Ge3SnTe4 (space group C2/m), +1.6% uniaxial strain along [001], other dimensions held
functional: PET-MAD-S 1.6 (machine-learned potential)
total energy per atom referenced to zero strain: 1.623 meV per atom
uniaxial normal stress (compression negative): 1.121 GPa

Ge2MgSb4Sn (space group Cm), -1.5% uniaxial strain along [010]
functional: PBE
remark: doubtful
total energy per atom referenced to zero strain: 1.872 meV per atom

Al7Ni (space group P-6m2), +2.25% biaxial strain in the (0001) plane, other dimensions held
functional: PET-OMat-S (machine-learned potential)
total energy per atom referenced to zero strain: 8.818 meV per atom
mean in-plane stress σ∥ (positive = tensile): 3.687 GPa

AgAsO3 (space group C2/c), +5.4% shear strain between [100] and [010]
functional: PBE
total energy per atom referenced to zero strain: 1.070 meV per atom
τ_shear: 0.401 GPa

ZrTiO4 (space group Cmmm), +3% uniaxial strain along [001]
functional: MACE-MPA-0 (machine-learned potential)
total energy per atom referenced to zero strain: 9.320 meV per atom
uniaxial normal stress (compression negative): 8.271 GPa

Fe2CoNi3B6 (space group Amm2), -2.25% biaxial strain in the (010) plane, other dimensions held
functional: SevenNet-l3i5 (machine-learned potential)
total energy per atom referenced to zero strain: 16.54 meV per atom
mean in-plane stress σ∥ (positive = tensile): -15.52 GPa

GeSi3 (space group Imm2), +1.5% biaxial strain in the (010) plane, other dimensions held
functional: PBEsol
total energy per atom referenced to zero strain: 6.299 meV per atom
mean in-plane stress σ∥ (positive = tensile): 3.165 GPa

ScPb2NbO6 (space group Pmm2), +0.8% uniaxial strain along [010]
functional: TPSS
total energy per atom referenced to zero strain: 0.421 meV per atom
uniaxial normal stress (compression negative): 1.441 GPa